Computed values

| formula | symmetry | case | theory | remark | result |
|---|---|---|---|---|---|
| Be2Ge2As3P | C2 | - | DD-RSH-CAM with spin-orbit coupling | - | computed band gap 1.2 eV |
| Mn8Co | I4/mmm | - | PBEsol+DMFT at 600 K with a fixed double counting, paramagnetic | - | paramagnet's gap by DMFT 0.0 eV; largest instantaneous local moment along one axis by DMFT 3.60 μB; paramagnet's largest lasting local moment along one axis by DMFT 3.40 μB |
| Ba2ZnMoO6 | Fm-3m | (331) surface | r²SCAN | may be polar | surface energy 1.0 J/m² |
| Na₃PtO₄ | P2/c | - | r²SCAN | - | computed band gap 0.0 eV |